Calculated properties

[RPBE//r2SCAN+rVV10] α-cristobalite SiO2(101) with 4.9 single silanols per nm², etch step (*NH)(*O)2SiF + HF(g) + HF(g) → (*NH)(*O)SiF2 + *OH + HF(g) (HF breaking the Si-O back bond, with a second HF as the proton's relay; NH in place of one of the site's O neighbours), 1.63 nm² cell (remark: r2SCAN+rVV10 missed its lab check on barriers; a higher saddle may lie on the way): activation barrier (from the adsorbed state) = 1.68 eV, transition-state energy (relative to the separated reactants) = 0.97 eV, reverse barrier (from the adsorbed products) = 0.69 eV
[RPBE//r2SCAN+rVV10] clean Si(001)-(2×1), reaction SiH2Br2(g) → SiH2Br* + Br* (dissociative adsorption; the two halves go to the two atoms of one dimer) at whichever two nearby dimer atoms give the lowest path (bare Si and bare Si), lateral cell area of 2.36 nm² (remark: r2SCAN+rVV10 missed its lab check on barriers): activation barrier (from the adsorbed state) = 0.05 eV, transition-state energy (relative to the separated reactants) = 0.06 eV, reverse barrier = 1.69 eV